Calculated properties

According to r2SCAN meta-GGA, α-Ga2O3 (R-3c) with Ta on 1.56% of the Ga sites (6.5×10²⁰ cm⁻³) (periodic array of neutral dopants, at the undoped r2SCAN lattice, site symmetry 1, no spin-orbit coupling) (remark: not checked against measurements; another form is close in energy, and other methods may prefer it; one dopant per cell can't show mixed charge states) has a number of free electrons per dopant of 1.
According to transition-state theory on RPBE with r2SCAN+rVV10's prefactor, a single Sn adatom at a close-packed step of Pt(100) (remark: the same calculation in r2SCAN+rVV10 missed its lab check on barriers) has a rate per path of hopping on the terrace (25 °C) of 3.2 s⁻¹, a rate per path of hopping on the terrace (100 °C) of 800 s⁻¹, a rate per path of hopping on the terrace (250 °C) of 420000 s⁻¹ and a rate per path of hopping on the terrace (400 °C) of 1.4e+07 s⁻¹.
According to HSE06 hybrid DFT, substitutional La at the Si site near the interface between SiO2 and the polar faces of 4H-SiC (3.0 Å into the amorphous SiO2 from interface 2, the C face, (000-1), of 4H-SiC against SiO2, at a site bonded to 1 C + 3 O) (remark: one site in one model; includes a wider rearrangement of the stack; not converged with the cell's size; this method missed its lab check; includes rebonding) has a mass-weighted displacement ΔQ between the charge states (+1/-1) of 8.3 amu^½ Å.
According to HSE06 hybrid DFT, Be on Ga's site next to Zn on Ga's site in wurtzite GaN [P63mc] (net spin 1 μB at charge +1 and 0 μB at charge 0) (remark: one charge is never the lowest (negative U); such barriers missed their lab check, and real ones can be far lower) has a classical capture barrier from the configuration-coordinate curves (electron capture at charge +1) of 0.65 eV.
According to RPBE//rev-vdW-DF2, atomic N on CH2CHCH2-precovered Ru(0001) (2.9 CH2CHCH2/nm²) (1.02 nm² cell) (remark: the same calculation in rev-vdW-DF2 missed its lab check on clean surfaces) has a formation energy (against NH3(g) and H2(g)) of 0.22 eV and a change in adsorption energy from the clean surface (positive if weaker) of 0.17 eV.
According to r2SCAN meta-GGA, Al3Hf [I4/mmm] (D022 structure) (remark: not checked against measurements) has a bulk ballistic conductance per area at 300 K (along [1-1-1]) of 0.485 ×10¹⁵ S/m².
At the RPBE on r2SCAN geometries level, Rh on Co's site in CoSi2 [Fm-3m] (remark: not checked against measurements) shows a solution energy (against bulk Rh and bulk Co) of -0.04 eV.
At the DLPNO-CCSD(T)/CBS//B3LYP-D4 plus ωB97M-V/SMD solvation level, the aqueous cleavage of the Si-N bond of Si(OH)3-NH2 (a cluster model of silicon nitride) by OH⁻ (2 further explicit waters, etchant at 1 mol/L, associative path) (remark: this method missed its lab check; the change with temperature is unreliable; ωB97M-V's Si-N barriers are far below those from measured etch rates) shows a log10 of the Eyring rate per bond in s⁻¹ (80 °C, 1 mol/L of etchant) of 5.2.
According to TASK on r2SCAN geometries, the R3m phase of InGaZnO4 with tungsten impurities occupying 6.25% of the zinc lattice sites (7.7×10²⁰ per cm³) (crystal with Ga and Zn in separate layers, periodic array of neutral dopants, at the undoped r2SCAN lattice, site symmetry 3m, no spin-orbit coupling) (remark: not checked against measurements) has a theoretical mean energy of the majority-spin impurity band in the gap (above the valence band edge) of 2.25 eV, a theoretical bottom of the majority-spin impurity band in the gap (above the valence band edge) of 2.24 eV, a theoretical top of the majority-spin impurity band in the gap (above the valence band edge) of 2.25 eV, a filling of the majority-spin impurity band in the gap of 100 %, a share on W of the majority-spin impurity band in the gap of 71 % and a share on W's neighbors of the majority-spin impurity band in the gap of 18 %.
According to ωB97M-V/SMD//B3LYP-D4, the aqueous cleavage of the Si-N bond of SiF3-N(SiH3)2 (a cluster model of silicon nitride) by HF (no further explicit waters, etchant at 1 mol/L, associative path) (remark: this method missed its lab check) has a Gibbs energy of the reactant complex relative to the separated reactants (25 °C) of 24.1 kJ/mol, a Gibbs energy of the first transition state relative to the separated reactants (Si-F forms and H transfer, 25 °C) of 96.1 kJ/mol, a Gibbs energy of the intermediate relative to the separated reactants (adduct, 25 °C) of -23.3 kJ/mol, a Gibbs energy of the second transition state relative to the separated reactants (Si-N breaks, 25 °C) of -15.9 kJ/mol and a Gibbs energy of the product complex relative to the separated reactants (25 °C) of -19.4 kJ/mol.
According to r2SCAN meta-GGA, an O atom (bonded to 3 In; 2.45 Å from the defect) at an O vacancy holding two H (charge +2; as one H on metal and a hydroxyl; the missing O was bonded to 2 In and 2 Ga; nearest metals Ga at 2.0 Å, In at 2.3 Å, Ga at 2.3 Å, In at 3.0 Å and In at 3.3 Å) in amorphous InGaO_x (In/Ga = 1/1) (remark: such values missed their lab check; a learned potential made the glass) has a quadrupole coupling C_Q of ¹⁷O of 4.21 MHz and a field-gradient asymmetry η of 0.34.
At the r2SCAN+rVV10//rev-vdW-DF2 level, the reaction Cu(Me-amd)* → Cu* + Me-amd* on Al-terminated θ-CuAl2(001) precovered with 16.4 H per nm² (1.46 nm² cell, Me-amd: N,N'-dimethylacetamidinate) (remark: the same calculation in rev-vdW-DF2 missed its lab check on clean surfaces' barriers; the surface itself rearranges; the layer rearranges into a higher form than its reference, and a lower one may exist; an adsorbed state may be short-lived; it may split as it lands; the saddle has no imaginary mode on a rigid slab; the search may have missed a lower arrangement of the layer; may include a further rebuilding of the surface) shows an activation barrier from the adsorbed reactant of 0.13 eV.
According to harmonic transition-state theory on optB88-vdW//rev-vdW-DF2, Al(CH3)F(ads) → Al(CH3)(ads) + F(ads) over Al(CH3)-precovered (6.9 per nm²) Al/Rh-terminated RhAl(110) (1.01 nm² cell) (remark: the same calculation in rev-vdW-DF2 missed its lab check on clean surfaces' barriers; the surface itself rearranges; the layer rearranges into a higher form than its reference, and a lower one may exist; the saddle has no imaginary mode on a rigid slab) has a log10 of the backward rate constant in s⁻¹ (300 °C, per site at unit coverages) of 2.0.
At the r2SCAN on HSE06 geometries level, the Cu_i–Hf_Si center in α-quartz silicon dioxide (charge +2, spin 1/2, about C1 symmetry, nucleus: O with 1 Si at 1.65 Å, 1 Hf at 2.00 Å and 1 Cu at 2.08 Å, 2.08 Å from the atom with the most spin) (remark: in a test radical the isotropic part was over 25% off the all-electron value) shows an isotropic ¹⁷O hyperfine coupling a of -37.7 MHz and an axial ¹⁷O hyperfine coupling b (A∥ = a + 2b) of -12.7 MHz.
At the HSE06 hybrid DFT level, an O vacancy with added H near the interface of orthorhombic Hf0.5Zr0.5O2(100) on amorphous SiO2 (5.7 Å into the amorphous SiO2 from interface 1) (remark: one site in one model) shows a net spin moment (charge state +1) of 0.00 μB, a length of the H atom's shortest bond, to Si (charge state +1) of 1.455 Å and an intrinsic atomic orbital (IAO) charge of the H atom (charge state +1) of -0.13 e.
According to rev-vdW-DF2, CHCHCCCHCHCCH on Rh(100) has a net Bader charge on the adsorbate of -0.88 e, a work function change on adsorption (one adsorbate per 1.16 nm²) of -0.75 eV and a highest harmonic wavenumber of the adsorbate of 3060 cm-1.
At the r2SCAN meta-GGA level, an O atom (bonded to 4 Zn; 3.16 Å from the defect) at an O vacancy holding one H (charge +1; as H on metal; the missing O was bonded to 2 Ga and 1 Zn; nearest metals Ga at 1.7 Å, Zn at 2.0 Å, Ga at 2.9 Å, Zn at 3.1 Å and Ga at 3.4 Å) in amorphous GaZnO_x (Ga/Zn = 1/5) (remark: not checked against measurements; a learned potential made the glass; without the cell's charged background, about 0.2 eV higher per unit of positive charge; with the core hole its sign may differ) shows an initial-state O 1s binding-energy shift (relative to its element's mean in the defect-free film) of 0.43 eV and an initial-state O 1s binding-energy shift (relative to the same atom without the defect) of 0.13 eV.
According to ωB97X-D3(BJ), the gas-phase insertion pathway from CoCl2 + SiF2 to Co(SiClF2)Cl (remark: a ground state's spin is unsure) has a reaction entropy at 298 K and 1 bar of -141.5 J/(mol K) and a zero-point contribution to the reaction enthalpy of 6.9 kJ/mol.
According to TASK, Al_Si near the SiO2/Si(001) interface (3.6 Å into the Si from interface 1) (remark: one site in one model; shallow levels aren't counted) has a stable charge across the gap of Si of -1 e.
According to r2SCAN+rVV10, a shorted metal-ferroelectric-metal structure of Pca2_1 Hf0.5Zr0.5O2(001) with O-terminated IrO2(100) as top and bottom electrodes (8 cation planes thick, ordered alloy, rutile IrO2 strained to fit the film, abrupt single-domain model, polarization counted from cubic fluorite, with 1/2 O removed and 1/2 F added for each outermost cation at its top interface, polarized away from the top interface, planes counted from the interface that the polarization points away from) (remark: not checked against measurements) has a density of states at the Fermi level in cation plane 1 of 0.031 per eV per cation, a density of states at the Fermi level in cation plane 2 of 0.0015 per eV per cation, a density of states at the Fermi level in cation plane 3 of 0.00015 per eV per cation, a density of states at the Fermi level in cation plane 4 of 1e-05 per eV per cation, a density of states at the Fermi level in cation plane 5 of 1.4e-05 per eV per cation and a density of states at the Fermi level in cation plane 6 of 0.00017 per eV per cation.
According to LAK on r2SCAN geometries, Ge (Fd-3m) with V on 3.12% of the Ge sites (1.4×10²¹ cm⁻³) (periodic array of neutral dopants, at the undoped r2SCAN lattice, no spin-orbit coupling, conduction band edge taken at L) (remark: not checked against measurements) has an energy of the conduction valley at Γ relative to the band edge (undoped host) of 0.032 eV, a change on doping in the energy of the conduction valley at Γ relative to the band edge of 0.076 eV, an energy of the conduction valley at 0.81 of the way from Γ to X relative to the band edge (undoped host) of 0.301 eV and a change on doping in the energy of the conduction valley at 0.81 of the way from Γ to X relative to the band edge of 0.031 eV.
At the ωB97M-V//ωB97X-D3(BJ) level, the entrance-channel complex of the gas-phase In(CH3)3 + PH3 → In(CH3)2(PH2) + CH4 protolysis (singlet) (remark: not checked against measurements) shows an enthalpy at 298 K relative to the separated reactants of -26.5 kJ/mol.
At the TASK level, a near-interfacial O vacancy in the Al2O3/GaAs(001) heterostructure (As-terminated substrate) (1.8 Å into the amorphous Al2O3 from interface 1, the upper As-terminated (001) face of GaAs against Al2O3) (remark: one site in one model; a metastable level in HSE06; the glass itself may hold the carrier; the same calculation in HSE06 missed its lab check) shows a transition level above valence band of GaAs (0/-1) of 1.43 eV and a transition level above valence band of GaAs (-1/-2) of 1.44 eV.
At the r2SCAN with semicore states level, an O atom (bonded to 3 In and 1 Zn at 1.97 to 2.27 Å) in amorphous InZnO_x (In/Zn = 2/1) (defect-free, quenched sample 4) (remark: such values missed their lab check; a learned potential made the glass) shows a quadrupole coupling C_Q of ¹⁷O of -2.15 MHz.
At the DFT (PBEsol) level, chlorine interstitial migration in zinc-blende indium(III) phosphide [F-43m] (path: the lowest for long-range travel, charge -1) (remark: the same calculation in r2SCAN missed its lab check) shows a migration volume (positive if pressure raises the barrier) of 3.0 Å³, a slope of the migration barrier with tensile biaxial strain in the (001) plane (minimum over orientations) of -27 meV/%, a slope of the migration barrier with tensile biaxial strain in the (001) plane (maximum over orientations) of -3 meV/%, a slope of the migration barrier with tensile strain under uniaxial stress along [110] (minimum over orientations) of -35 meV/% and a slope of the migration barrier with tensile strain under uniaxial stress along [110] (maximum over orientations) of 26 meV/%.
According to optB88-vdW on rev-vdW-DF2 geometries, an ordered monolayer of the carboxylic acid C13H26O2 (R-COOH → RCOO* + ½ H2, R = dodecyl) on bare Al(111) (4.84 molecules per nm², 1 per cell) (remark: this kind of calculation missed its lab check; such changes were mostly too negative; noisy by about 0.05 eV; a thicker slab binds a little more weakly) has a change in work function on coating of -1.70 eV.
According to r2SCAN ΔSCF on r2SCAN+rVV10 geometries, an O atom (in C2H7OSn; bonded to H and Sn, and to Zn of the surface; donating an H bond to O) of the adsorbed product of the step O-SnMe3* + H2O → O-SnMe2(OH)* + CH4 (earlier: SnMe4 binds at O-H and loses Me as CH4) on hydroxylated wurtzite ZnO(0001) surface with 5.6 OH per nm² in bridge sites (coverage 0.92 per nm²) (remark: its lab check passed, but had no case like this; the slab has an unscreened polarization field; the product may have lower forms) has a final-state (screening) part of the O 1s shift (relative to the substrate's own line) of 0.75 eV.
According to HISS, a germanium vacancy (V_Ge) in the vicinity of the Ge(001)-GeO2 interface (2.1 Å into the Ge from interface 1, at a site bonded to 4 Ge) (remark: one site in one model; one charge is only metastable; the defect moves or rebonds away from this site; includes a wider rearrangement of the stack; not converged with the cell's size; the same calculation in HSE06 missed its lab check) has a transition level above valence band of Ge (-2/-3) of 1.98 eV.
According to r2SCAN meta-GGA, cleavage on the (001) plane of Ag3Sn [Pmmn] (D0a structure, axes b < c < a, cut between atomic planes 1.75 Å apart, with Ag and Sn outermost on both sides) has a traction (at a rigid opening of 0.15 Å) of 4.70 GPa, a traction (at a rigid opening of 0.3 Å) of 7.35 GPa, a traction (at a rigid opening of 0.45 Å) of 8.55 GPa, a traction (at a rigid opening of 0.6 Å) of 8.86 GPa, a traction (at a rigid opening of 0.8 Å) of 8.45 GPa and a traction (at a rigid opening of 1.05 Å) of 7.24 GPa.
According to r2SCAN meta-GGA, zirconium trialuminide [I4/mmm] (D023 structure, in tension along [100], other stresses relaxed) (remark: past the first instability in r2SCAN) has a volume change (at 12.5% tensile strain) of 8.0 %, a volume change (at 15% tensile strain) of 9.6 %, a volume change (at 17.5% tensile strain) of 11.0 %, a volume change (at 20% tensile strain) of 12.5 % and a volume change (at 21.2% tensile strain) of 13.1 %.
At the LAK on r2SCAN geometries level, a Ga atom (with a share of the trapped electrons; neighbours O at 1.85, 1.87 and 1.89 Å; nearest metal Ga at 2.39 Å; 3.36 Å from the defect) at interstitial H (charge -1; as a hydroxyl; nearest metals Ga at 2.3 Å, Ga at 2.5 Å, Ga at 2.6 Å, Zn at 2.7 Å and Ga at 2.9 Å) in amorphous Ga-Zn oxide (Ga:Zn = 5:1) (remark: such values missed their lab check; a learned potential made the glass; metals trap two of the electrons) shows a quadrupole coupling C_Q of ⁷¹Ga of -19.7 MHz and a field-gradient asymmetry η of 0.10.
At the r2SCAN meta-GGA level, an O atom (bonded to 3 In and 1 Zn; 3.57 Å from the defect) at an O vacancy (charge +2; the missing O was bonded to 2 In and 1 Zn; nearest metals Zn at 2.3 Å, In at 2.3 Å, In at 2.5 Å, Zn at 3.0 Å and Zn at 3.1 Å) in amorphous InZnO_x (In/Zn = 5/1) (remark: not checked against measurements; a learned potential made the glass; without the cell's charged background, about 0.2 eV higher per unit of positive charge; with the core hole its sign may differ) shows an initial-state O 1s binding-energy shift (relative to its element's mean in the defect-free film) of 0.25 eV and an initial-state O 1s binding-energy shift (relative to the same atom without the defect) of -0.05 eV.